DFT results

trigonal SnMn2S6 (P-3m1, no. 164) (in the unit cell of TiMn2S6) was studied in LDA, where its net magnetization equals 0.64 Bohr magnetons per atom.